Simulation summary

crystal  symmetry  case  method  remark  result
Pca2₁ Hf0.5Zr0.5O2 with 6.25% Co on cation sites, compensated by vacancies on 3.12% of O sites  -  fully relaxed (zero stress), one Hf15Zr15Co2O62 SQS realization, single ferroelectric domain, Voigt axes 1 ∥ long lattice vector and 3 ∥ P counted from fluorite  DFT (r2SCAN)  not checked against measurements  stress-form piezoelectric constant (e33) -0.79 C m⁻²; stress-form piezoelectric constant (e31) -0.99 C m⁻²; stress-form piezoelectric constant (e32) -1.20 C m⁻²; stress-form piezoelectric constant (e15) -0.02 C m⁻²; stress-form piezoelectric constant (e24) 0.61 C m⁻²
neutral Br atom interacting with a neutral Sb atom in vacuum  -  vs. Ecm, classical scattering on the repulsive part of V(r), lowest state found  scalar-relativistic MP2  not checked against measurements  momentum transfer cross-section σmt at a collision energy of 100 eV 5.12 Å²; momentum transfer cross-section σmt at a collision energy of 300 eV 3.19 Å²; momentum transfer cross-section σmt at a collision energy of 1000 eV 1.78 Å²; momentum transfer cross-section σmt at a collision energy of 3000 eV 0.925 Å²
zinc indium gallium oxide (ZnInGaO4)  R3m  As on the Ga site, ordered model, charge q = 0, n_def = 1×10²⁰ cm⁻³  PBEsol (partly with r²SCAN force constants) + T-matrix and Boltzmann transport  the same calculation in r2SCAN missed its lab check; the real, disordered material conducts heat much less well  mean phonon-defect scattering rate at 0.5 THz (mass perturbation only) 3.4e-05 ns⁻¹; mean phonon-defect scattering rate at 1 THz (mass perturbation only) 0.00054 ns⁻¹; mean phonon-defect scattering rate at 1.5 THz (mass perturbation only) 0.0029 ns⁻¹; mean phonon-defect scattering rate at 2 THz (mass perturbation only) 0.0091 ns⁻¹; mean phonon-defect scattering rate at 3 THz (mass perturbation only) 0.023 ns⁻¹; mean phonon-defect scattering rate at 4 THz (mass perturbation only) 0.20 ns⁻¹
SiH2I2* → SiH2I* + I* on O-precovered, Si-terminated tetragonal MoSi2(112) (12.1 O/nm²)  -  periodic surface cell of 1.24 square nanometres  optB88-vdW//rev-vdW-DF2  the same calculation in rev-vdW-DF2 missed its lab check on clean surfaces' barriers; the surface itself rearranges; the layer has a lower arrangement that the search missed; the barrier may be too high, as the path starts above the reactants' lowest state; the layer rearranges into a higher form than its reference, and a lower one may exist; may include a further rebuilding of the surface  activation energy (Ea) relative to the adsorbed reactant state 4.03 eV; ETS − E(separately adsorbed products) 4.36 eV